{"compound": "BiScWO6", "space_group": "P-31c", "method": "r2SCAN", "dNN(W–O) [Å]": 1.92, "dNN(Sc–O) [Å]": 2.09, "dNN(Bi–O) [Å]": 2.38}
{"compound": "Sc6Mn2Sb", "space_group": "Immm", "system": "Sb-121 Moessbauer spectrometry", "method": "r2SCAN", "mean isomer shift δ with respect to InSb [mm/s]": 1.65}
{"compound": "SrNiIn2", "space_group": "Cmcm", "method": "r2SCAN", "mean Bader atomic volume of strontium [Å^3]": 20.5, "mean Bader atomic volume of nickel [Å^3]": 20.0, "mean Bader atomic volume of indium [Å^3]": 29.4}
{"compound": "Y4Ga3Sn", "space_group": "Imm2", "method": "r2SCAN", "atomic volume [Å3/atom]": 24.8}
{"compound": "Sc2AgZn6", "space_group": "P6/mmm", "method": "r2SCAN", "CIE 1976 lightness": 77, "CIE a*": 6, "colour coordinate b*": 4, "colour coordinate C* (CIELAB)": 7}
{"compound": "skutterudite YOs4P12", "method": "r2SCAN", "unscreened Drude ħω_p [eV]": 1.69, "lowest plasmon energy [eV]": 22.40, "opaque-surface solar absorptance α_sol [%]": 60, "visible light transmittance of a 10 nm film [%]": 30, "mean interband ε″ (800–2500 nm)": 7.5}
{"compound": "Ag3Mn3TiS8", "space_group": "R-3m", "method": "r2SCAN", "number of electrons in occupied 3p states per S atom": 4.8, "EF-referenced center of mass of the occupied S 3p partial DOS [eV]": -3.50}
{"compound": "Cu6Ag", "space_group": "I4/mmm", "method": "r2SCAN", "elastic stiffness constant C11 [GPa]": 218, "elastic stiffness constant C12 [GPa]": 95.3, "elastic stiffness constant C13 [GPa]": 140, "elastic stiffness constant C33 [GPa]": 164, "elastic stiffness constant C44 [GPa]": 80.5, "elastic stiffness constant C66 [GPa]": 41.1}
{"compound": "Cs2UCl2F4", "space_group": "C2/m", "method": "r2SCAN+U", "mean net atomic charge of Cs from Bader analysis [e]": 0.91, "mean net atomic charge of U from Bader analysis [e]": 2.72, "mean net atomic charge of Cl from Bader analysis [e]": -0.77, "mean net atomic charge of F from Bader analysis [e]": -0.75}
{"compound": "KLi2AsO4", "space_group": "I-42m", "method": "HSE06", "computed Eg [eV]": 6.22}
{"compound": "KTlAgCl6", "space_group": "C2", "method": "r2SCAN+rVV10", "barycentre of the filled part of the Ag 4d band referenced to the valence band edge Ev [eV]": -3.10, "number of electrons in occupied 3p states per Cl atom": 5.5, "barycentre of the filled part of the Cl 3p band referenced to the valence band edge Ev [eV]": -1.93}
{"compound": "Sc2TiTaN4", "space_group": "P2/m", "method": "r2SCAN", "atomic volume [Å3/atom]": 10.6}
{"compound": "V2W3Cr", "space_group": "Cmmm", "method": "r2SCAN", "absorption cross section per unit volume of a small sphere in water from 400 to 700 nm [μm²/μm³]": 10, "absorption cross section per unit volume of a small sphere in water from 700 to 1350 nm [μm²/μm³]": 4.4}
{"compound": "Ag3VO4", "space_group": "C2/c", "method": "r2SCAN shifted to the HSE06 gap", "index of refraction along a at a wavelength of 589 nm": 2.46, "n (E ∥ b, λ = 589 nm)": 2.50, "index of refraction at 589 nm for light polarized perpendicular to the ab-plane": 2.60}
{"compound": "LaCuAl", "space_group": "Pnma", "method": "r2SCAN", "magnitude of the Cu quadrupole coupling constant [MHz]": 5.27, "highest Cu NQR frequency [MHz]": 2.82, "EFG Vzz (Al) [×10²¹ V/m²]": -0.46, "electric field gradient asymmetry η at the aluminum nucleus": 0.69, "magnitude of the Al quadrupole coupling constant [MHz]": 1.64, "highest Al NQR frequency [MHz]": 0.457}
{"compound": "C10H7Br2NO2", "space_group": "P-1", "method": "r2SCAN+rVV10", "dNN(H–N) [Å]": 1.02, "dNN(C–H) [Å]": 1.08, "dNN(C–O) [Å]": 1.23, "dNN(C–N) [Å]": 1.35, "distance between nearest carbon atoms [Å]": 1.38, "dNN(C–Br) [Å]": 1.89}